Simulation summary

Q: What does DFT (PBEsol) give for V3Mo4 [I4/mmm, no. 139]?
A: The volume is 14.2 Å^3/atom.